Simulation summary

Compound  Symmetry  System  Method  Young's modulus E in the linear elastic regime [GPa]
SiC  P63mc, hexagonal  hexagonal wurtzite, tensile loading parallel to [0001], cell otherwise free to deform  r²SCAN  571